Simulation summary

Compound	Case	Theory	Remark	Magnitude of the energy change of the defect from one domain to the other [eV]
polar orthorhombic Pca2₁ HfO2 with an O vacancy at the 180° domain wall on (010)	with the tetragonal pattern kept and the polar layers in register, at +1% biaxial strain across the polar axis, charge +2, defect at (0.25, 0.75, 0.25) of the non-polar parent's cell, 3-fold O site, one defect per 53 Å² of wall	LDA on r²SCAN+rVV10 geometries	not checked against measurements; uncorrected for its images' field, which can attract the wall	0.016
lanthanum substituted on the hafnium site at the 180° domain wall on (010) in ferroelectric Pca2_1 HfO2	with the tetragonal pattern kept and the polar layers in register, at -2% biaxial strain across the polar axis, charge -1, defect at (0, 0, 0) of the non-polar parent's cell, one defect per 52 Å² of wall	HSE06 on r²SCAN+rVV10 geometries	not checked against measurements; uncorrected for its images' field, which can attract the wall	0.000